Calculated properties

Calculations on monoclinic yttrium tantalate (YTaO$_4$) (#4) (biaxial ε$_∥$ = +0.5%, (010) plane) with PBE yield a strain energy E$_s$ of 0.391 meV atom⁻¹ and an average in-plane stress (σ$_{xx}$ + σ$_{yy}$)/2 (tensile > 0) of 1.287 GPa.
Calculations on tetragonal FeSrO$_2$ (#123) (at the lattice parameters of CaFeO$_2$) with PBEsol yield a net magnetization of 0.8 μB per atom.